Computed values

r²SCAN+rVV10 run on hydroxylated α-quartz SiO₂(101̄0) with 7.6 vicinal silanols nm⁻², etch step (*O)SiF3 + HF(g) → *OH + SiF4(g) (HF breaking the last Si-O back bond, with a neighbouring group of the surface as the proton's relay; once the site has reacted with 2 HF), A_cell = 1.31 nm² (remark: this method missed its lab check on barriers; a better way to the gas may need less; a higher saddle may lie on the way; other bonds change too; the saddle covers only a later part of the step) finished: effective barrier (largest energy rise from an earlier to a later state along the pathway, including desorption) = 0.68 eV
BEEF-vdW on rescaled rev-vdW-DF2 geometries run on outward diffusion of B at the stepped Ru(10-15) surface, 1.0 B atoms/nm², from its most stable site up to 2.15 Å deep to that on the surface (remark: not checked against measurements; the highest saddle may be that of a move along the surface; the saddle leads to a state with a displaced host atom) finished: overall activation barrier Ea (not ZPE-corrected) = 0.84 eV